DFT results

Compound  Case  Theory  Remark  Band composition (share of the assigned motion) [%]
hydroxylated α-cristobalite SiO$_{2}$(101) (single silanols, 4.9 OH/nm²)  band of the bend of OH bonded to La and Si (mixed with the Si-O stretch of OH bonded to La and Si; the 3rd highest in wavenumber of 3 such; one mode per cell) at the reacting site before the step La-O-H* + Hf(NMe2)4 → La-O-Hf(NMe2)3* + HNMe2 (earlier: LaCp3 binds at O-H and loses Cp as CpH, then H2O replaces the grafted group's Cp with OH, releasing CpH (twice)), supercell cross-section 1.6 nm²  r2SCAN+rVV10  other bonds also changed, which the equation doesn't show  61
clean Ru(0001) surface  band of the bend of NH bonded to three Ru (mixed with the in-plane vibration of H bonded to three Ru; 2 modes per cell) at the reacting site after the step NH2* → NH* + H* (earlier: NH2 is adsorbed alone), supercell cross-section 1.0 nm²  r2SCAN+rVV10  the product may have lower forms  66
β-Si3N4(0001) with 6.0 NH2 and 6.0 NH per nm²  band of the wag of CH2 bonded to two C (mixed with the bend of CH bonded to two C and Ru; C-C stretch of CH bonded to two C and Ru; one mode per cell) at the reacting site after the step N-H* + Ru(EtCp)(dmpd) → N-Ru(EtCp)* + Hdmpd (dmpd = 2,4-dimethylpentadienyl), 1.5 nm² cell  r2SCAN+rVV10  the product may have lower forms  32